First-principles data

crystal, space group, case, theory, calculated band gap [eV]
NbGe2Sb, "R3m, rhombohedral", -, LDA, 0.00
Ga2AlSbAs2, I-4m2, -, PBEsol+D3(BJ), 0.43
HfSnGeSi3N8, "Pm, monoclinic", at a pressure of 1.5 GPa, HSE06@PBE, 3.27
scheelite-type hafnium germanate, -, +2.25% axial strain along [110] at fixed cross-section, PBEsol, 3.74
GeSnO4, "P-42_1m, tetragonal", -, PBE, 0.27
Be2NiZnAl2, Pm, at 4 GPa, LDA, 0.00
SnGeTe2, "R-3m, rhombohedral", "ε_biax = +1.6% in the (0001) plane, all other strains zero", r2SCAN, 0.35
MnFe2, P-3m1, -3% biaxial strain in the (0001) plane, PBEsol, 0.00
Sn3Si5, "P3m1, trigonal", -, r2SCAN, 0.00
Ge3Sn, "P6_3mc, hexagonal", -, r2SCAN, 0.00
FeCoB2, "P2_1/m, monoclinic", applied [100]–[010] shear of +2.4%, PBEsol, 0.00
TaWCrN3, "P3m1, trigonal", -, HSE06, 0.00